[ωB97M-V/SMD//B3LYP-D4 with no outer waters] [HfF4(H2O)2] species in an aqueous medium, octahedral coordination, spin singlet: smallest Hf–F Wiberg bond index (WBI) = 0.66, largest WBI among the Hf–F bonds = 0.71, Wiberg bond order between Hf and coordinated water = 0.34